DFT results

Co diffusion along the (11-24)[1-100] symmetric tilt grain boundary in hcp Ru by RPBE (remark: the same calculation in r2SCAN missed its lab check) => solute segregation energy from the preferred site in bulk ruthenium (negative for binding) -0.30 eV
P diffusion along the coincidence interface of Ru(0001) with N-terminated TiN(111), matched at 16:13 surface cells, rotated by 13.9°, TiN strained by 0.3% and 0.3% by DFT (PBEsol) (remark: the same calculation in r2SCAN missed its lab check; an idealized interface) => solute segregation energy from the preferred site in bulk ruthenium (negative for binding) -0.51 eV